First-principles data

Formula  Symmetry  Functional  Density [g cm⁻³]  Mean nearest-neighbour (NN) spacing [Å]  Lattice constant a [Å]  b [Å]  Lattice parameter c [Å]  Mean Sr-site bond distance (CN = 2) [Å]
orthorhombic ordered Sr₃Si₀.₅Ge₀.₅O  #44  PBE  4.171  2.688  7.164  10.16  7.201  2.571